We ran MS1 on LaLiOSe (P4/nmm, #129) and found that its CBM effective mass is 0.53 m0.
We ran r2SCAN+rVV10 on TiW2C2 (Immm, #71) and found that its average DOS within approximately ±0.2 eV of the Fermi level is 0.391 states/eV per atom.
We ran HSE06 on MnRu2As (Fm-3m, #225) and found that its bulk modulus is 227 GPa.
We ran r2SCAN on La3InCu4O8 (R-3m, #166) and found that its volumetric mass density is 5.573 g/cm3, its mean nearest-neighbour (NN) spacing is 1.942 angstrom, its a-axis length is 7.454 angstrom, its unit-cell edge length c is 16.98 angstrom, its average bond length from La to its 6 closest atoms is 2.435 angstrom and its average bond length from In to its 6 closest atoms is 2.241 angstrom.